Task: estimate the r2SCAN meta-GGA result for the (100) surface of Ba2Si (space group Pnma) (ending in Ba over Ba and 2 Si) (remark: The ionisation energy lies outside the usual range, so it may be wrong).
Answer: tensile surface stress averaged over directions 1.2 N/m

Q: What does r2SCAN+rVV10 with HSE06 band edges give for a thallium vacancy (V_{Tl}) in Tl2SiS3 (space group P-1, triclinic) (Wyckoff position 2i (0.31, 0.26, 0.61), at the chemical potential limit that most favours the defect) (remark: further charges may be stable)?
A: The formation energy with Fermi level at valence band top (charge 0) is 1.18 eV and the formation energy with Fermi level at valence band top (charge -1) is 1.48 eV.

Q: What does r2SCAN meta-GGA give for the (103) surface of BaCr2As2 (space group I4/mmm) (ending in Cr over As)?
A: The tensile surface stress averaged over directions is 0.5 N/m.

Q: What does HSE06 hybrid DFT give for a native lanthanum interstitial (La_{i}) in La2Si2O7 (space group P1, triclinic)?
A: The transition level above valence band (+3/+2) is 4.59 eV and the transition level below conduction band (+3/+2) is 1.57 eV.

Task: estimate the r2SCAN meta-GGA result for a neutral uranium vacancy (V_{U}) in UFe2B6 (space group Immm, orthorhombic) (U-rich limit).
Answer: formation energy 3.43 eV

Task: estimate the HSE06 hybrid DFT result for a gallium vacancy (V_{Ga}) in Ga4AlSb5 (space group R3m, rhombohedral) (3a (0, 0, 0)).
Answer: transition level above valence band (-2/-3) 0.77 eV and transition level below conduction band (-2/-3) 0.20 eV

Task: estimate the r2SCAN with HSE06 band edges result for interstitial O in zircon-type YAsO4 (space group I41/amd) (in the growth that favours it most).
Answer: formation energy with Fermi level in mid gap 3.29 eV

Q: What does RPA+ on HSE06's orbitals give for C_{i} migration in Sc2O3 (bixbyite, charge state -2) (remark: this method missed its lab check)?
A: The migration barrier (in all three dimensions) is 1.78 eV.

Q: What does HSE06 hybrid DFT give for an oxygen divacancy (V_{O}–V_{O}) in wurtzite BeO (remark: v_O–v_O(+4) may not be converged)?
A: The binding energy (positive if they attract) (v_O(+2) + v_O(+2) → v_O–v_O(+4)) is -2.25 eV.

Task: estimate the r2SCAN meta-GGA result for the (001) surface plane of Sr2GaNbO6 (space group I4/m, tetragonal) (Sr2O2-terminated, with GaNbO4 beneath, from the bulk band edges).
Answer: electron affinity 0.37 eV

Task: estimate the r2SCAN meta-GGA result for the (001) surface plane of Nb2Rh2GaSb (space group I-42d, tetragonal) (terminated by 2 Rh, with Nb2GaSb beneath and, on the other side, Nb2GaSb-terminated, with 2 Rh beneath).
Answer: mean surface energy 2.21 J/m² and mean tensile surface stress averaged over directions 1.9 N/m

Task: estimate the r2SCAN+rVV10 result for a random mixed crystal of (SbxY1−x)2S3 (x = 0.9375) (space group Pnma, orthorhombic).
Answer: formation energy -0.44 eV per atom